DFT results

Q: What does r2SCAN give for CaMgNbN3 (space group C2)?
A: The harmonic mean of the directional hole effective masses is 0.617 m_0.

Task: estimate the PBEsol result for ordered InBr0.5Cl0.5 (space group Pmmm) (superlattice, 3/3 stacking) (remark: doubtful).
Answer: harmonic mean of the directional hole effective masses 0.234 m_0